Simulation summary

Ga₂Al₅N₇ (R3m) / PBEsol / conduction-band effective mass: 0.40 m0
HfAl₇ (Fm3̄m) / r2SCAN / average DOS within approximately ±0.2 eV of the Fermi level: 0.508 states/eV per atom
NbNiAs (P6̄2m) / HSE06 (remark: doubtful: it includes the strain energy of another functional's geometry) / formation energy from the elements: -0.6 eV atom⁻¹
Cd2Zn4S3Se3 (P3m1), +0.5% biaxial strain in the (10-10) plane / HSE06 / volume per atom: 23 Å3/atom
FeSi₂ (Fm3̄m), +2.4% biaxial strain in the (001) plane / HSE06 (remark: without LO-TO splitting) / ω_max(Γ): 324 1/cm
MgRuGa (Pmmm) / LAK / volume per atom: 19 Å3/atom
TiSnS₃Te (P3m1) / r²SCAN+D3(BJ)+SOC / average DOS within approximately ±0.2 eV of the Fermi level: 0.524 states/eV per atom
Yb₆NbO₁₂ (R3̄) / optB88-vdW / average DOS within approximately ±0.4 eV of the Fermi level: 0.558 states/eV per atom